## In-Ga-O in the amorphous phase (In:Ga at. ratio 1:2), Ga atom (bonded to 4 O; 3.26 Å from the defect) at an O vacancy holding two H (charge 0; as two H on metals; the missing O was bonded to 3 Ga; nearest metals Ga at 1.9 Å, Ga at 2.3 Å, Ga at 2.4 Å, Ga at 2.9 Å and Ga at 3.0 Å)
r²SCAN results
remark: such values missed their lab check; a learned potential made the glass; the sign means little, as η is near 1
C_Q(⁷¹Ga): 22.1 MHz
EFG asymmetry parameter η: 0.92

## In-Ga-Zn oxide (amorphous, 2:3:1 metal atomic ratio), Ga atom (bonded to 4 O; 2.47 Å from the defect) at an O vacancy holding two H (charge +2; as one H on metal and a hydroxyl; the missing O was bonded to 1 In and 2 Ga; nearest metals Ga at 1.8 Å, In at 2.2 Å, Ga at 2.5 Å, Ga at 3.4 Å and Ga at 3.8 Å)
r²SCAN results
remark: such values missed their lab check; a learned potential made the glass
C_Q(⁷¹Ga): 24.6 MHz
EFG asymmetry parameter η: 0.43

## Ga-Zn-O in the amorphous phase (Ga:Zn at. ratio 1:2), Ga atom (bonded to 4 O; 2.45 Å from the defect) at interstitial H (charge -1; as a hydroxyl; nearest metals Ga at 2.5 Å, Zn at 2.6 Å, Ga at 2.7 Å, Zn at 2.7 Å and Zn at 2.7 Å)
r²SCAN results
remark: such values missed their lab check; a learned potential made the glass; metals trap two of the electrons, and in HSE06 such forms are almost never as stable as charge +1
C_Q(⁷¹Ga): 16.2 MHz
EFG asymmetry parameter η: 0.38

## glassy Ga₂O₃, Ga atom (bonded to 4 O; 3.37 Å from the defect) at an O vacancy holding two H (charge +2; as one H on metal and a hydroxyl; the missing O was bonded to 3 Ga; nearest metals Ga at 1.7 Å, Ga at 2.1 Å, Ga at 2.9 Å, Ga at 3.3 Å and Ga at 3.4 Å)
LAK on r2SCAN geometries results
remark: such values missed their lab check; a learned potential made the glass
C_Q(⁷¹Ga): 21.4 MHz